First-principles data

At the r2SCAN meta-GGA level, Ta2CaNaO6 (Pmn21, no. 31) shows a minimum plasma frequency over polarization directions of 3.53 eV, a median-to-maximum ratio of the plasma frequencies along the three principal axes of 0.99, an α_sol (flat surface) of 54 %, a visible light transmittance of a film 10 nm thick of 97 %, a localized surface plasmon resonance quality factor −ε_1/ε_2 at 633 nm of 0.00 and a R at 633 nm of 3 %.
According to r²SCAN+U with independent particles and r²SCAN+U's gap, Fe4O5 (P21, no. 4) (gap: own, wavelength: 589, thickness: 30) has a spread in the absorption edge across light polarizations of 0.32 eV, an α at λ = 589 nm of 4.97 per μm, a photovoltaic efficiency limit for an absorber thickness of 30 nm of 7.7 % and an independent-particle electronic dielectric constant of 6.56.
At the HSE06 hybrid DFT level, CuCmO2 (P63/mmc) (temperature: 300, grain: 50) shows a τ_4ph⁻¹/τ_tot⁻¹ for heat-carrying phonons at T = 300 K (HSE06, Boltzmann equation) of 9.5 %, a cutoff MFP giving half of the total lattice thermal conductivity at 300 K by the BTE with the HSE06 hybrid functional of 154.5 nm and a proportion of κ_lat remaining with grain-boundary scattering in 50 nm grains at 300 K (HSE06 hybrid functional) of 34 %.
According to r2SCAN meta-GGA, Cu5LiCs2Se6 (P-4m2, no. 115) has a magnetic moment of 0.00 μ_B/atom.
At the Boltzmann equation in PET-MAD, on a structure that the potential relaxed and DFT didn't level, Ga4BaTe7 (Pmn21, no. 31) (temperature: 300) shows a ratio of coherences' conductivity κ_C to total lattice thermal conductivity at 300 K (Boltzmann equation, machine-learned force field) of 21.15 %, a τ_4ph⁻¹/τ_tot⁻¹ for heat-carrying phonons at T = 300 K (machine-learned potential, Boltzmann equation) of 20.1 %, a MFP below which phonons contribute 50% of κ_lat at 300 K (ML potential, BTE) of 11.4 nm, a BTE-calculated a-axis lattice thermal conductivity κ_L at T = 300 K using a machine learning potential (MLP) of 0.36 W/(m·K), a bb component of the lattice thermal conductivity tensor at 300 K (BTE with MLIP force constants) of 0.63 W/(m·K) and a κ_L along c at 300 K (MLIP-BTE) of 0.58 W/(m·K).
At the HSE06 hybrid DFT level, ZnGeAs2 (P-42c, no. 112) shows a magnetic moment of 0.00 μ_B/atom.
According to DFT (PBEsol), Au4Sc3Li (Im-3m, no. 229) has a ρ of 10.65 g/cc and an electronic DOS g(E_F) of 0.70 per eV per atom.
According to r²SCAN+U with independent particles and r²SCAN+U's gap, at long wavelengths, MoFeO4 (P-1, no. 2) (gap: own, wavelength: 633, thickness: 200) has an independent-particle refractive index in the long-wavelength limit of 2.61 and an IPA birefringence Δn(0) in the static limit of 0.294.
According to r2SCAN meta-GGA, Cd2AgTe2I (Cmc21, no. 36) has an average volume per atom of 35.4 Å³ per atom.
According to r2SCAN meta-GGA, PtI2 (Cmce, no. 64) has a theoretical VBM–CBM gap of 0.12 eV.
At the r²SCAN+rVV10 level, Mg6Li8Rb5H8F17 (Cmmm, no. 65) shows a magnetic moment of 0.00 μ_B/atom.
At the r²SCAN+rVV10 level, LaInBiSb (P21/m) shows a heat of formation of -0.78 eV/atom.
At the HSE06 hybrid DFT level, HgP2 (Pna21, no. 33) shows a theoretical VBM–CBM gap of 1.97 eV.
According to r²SCAN+U, Ra2U3O11 (Cm) has a bulk modulus of 71 GPa.
According to HSE06 hybrid DFT, B21O24N5 (C2) has a theoretical smallest valence-to-conduction band separation at the same k-point of 6.47 eV, a ρ of 1.14 g/cc and an energy relative to competing phases of 27 meV per atom.
At the r2SCAN meta-GGA level, Ni6Li13Ge5O21F3 (Cm, no. 8) shows a ρ of 4.83 g/cc, an energy relative to competing phases of 18 meV per atom and a cohesive energy (E_coh) of 4.71 eV/atom.
According to r2SCAN meta-GGA, Sc6GeSe5 (C2/m, no. 12) has a magnetic moment of 0.00 μ_B/atom.
According to DFT (PBEsol), GaV6Si (Pm-3, no. 200) has a theoretical VBM–CBM gap of 0.00 eV.
At the r2SCAN meta-GGA level, the (210) surface plane of B2 MgLa (Pm-3m, no. 221) shows a workfunction of 3.06 eV.
At the DFT (PBEsol) level, W3B4 (Cmmm) shows an average volume per atom of 10.2 Å³ per atom.
At the r2SCAN meta-GGA level, Pa2CoB10 (Pbam) shows a heat of formation of -0.58 eV/atom.
At the r2SCAN meta-GGA level, SnSrN2 (P212121, no. 19) shows a heat of formation of -0.49 eV/atom.
At the G0W0 from r²SCAN (with r²SCAN's spin-orbit coupling added) level, Li5SbO5 (C2/m, no. 12) shows a theoretical direct QP gap (G₀W₀+SOC) of 6.09 eV and a theoretical G0W0+SOC direct–fundamental gap difference of 0.37 eV.
According to r²SCAN+rVV10, from the Fermi surface, Dy4ScS7 (C2/m) has a mean plasma frequency of 2.20 eV.
At the HSEsol level, SrSm2Se4 (I-42d) shows an optical dielectric constant of 7.78, a lowest zone-centre optical mode frequency of 68 cm⁻¹ and a frequency of the highest optical mode at the Γ point (LO–TO splitting included) of 215 cm⁻¹.
According to r²SCAN+rVV10, Ag2CdSiTe3S (Cm) has an average volume per atom of 28.4 Å³ per atom.
At the r²SCAN with the gap of HSE06, with independent particles level, ZnSiSb2 (I-42d, no. 122) shows a film k at 365 nm of 2.06 and a real part of the film's complex refractive index at 365 nm of 3.96.
At the Boltzmann equation in r²SCAN, with B's mass set to 31 level, Hf2(BO4)(PO4) (I-4m2) (temperature: 300, grain: 20, mass of: B, mass: 31.0) shows a wave-like tunneling fraction of the lattice thermal conductivity at 300 K from the Boltzmann transport equation in r2SCAN with the mass of one element altered of 2.00 %, a four-phonon scattering fraction for heat-carrying modes at 300 K from the Boltzmann transport equation with r2SCAN and an altered atomic mass for one element of 3.0 %, a phonon mean free path at 50% cumulative lattice thermal conductivity at 300 K (BTE, r2SCAN, one element's mass changed) of 90.3 nm, a κ_L along a at 300 K (BTE, r2SCAN, one element's mass modified) of 15.97 W/(m·K), a phonon thermal conductivity along the b axis at T = 300 K from r²SCAN Boltzmann transport calculations with the mass of one atomic species modified of 15.97 W/(m·K) and a κ_ph ∥ c (300 K, phonon BTE, DFT-r2SCAN, modified mass for one element) of 18.23 W/(m·K).
At the HSE06 hybrid DFT level, In2Ga2TeSe3Cl4 (P1) shows a heat of formation of -0.90 eV/atom.
At the r²SCAN+rVV10 level, AlGa2Mg6LiTe9 (Cm, no. 8) shows a ρ of 4.02 g/cc, an energy relative to competing phases of 36 meV per atom and a cohesive energy (E_coh) of 3.19 eV/atom.
According to r²SCAN+rVV10, Rh3AlCo2Se2S6 (R-3m, no. 166) has an average volume per atom of 17.6 Å³ per atom.
At the r2SCAN meta-GGA level, Ni2Hf3Sc (Fd-3m, no. 227) shows a rigidity modulus of 41.6 GPa and a modulus of elasticity in tension of 111 GPa.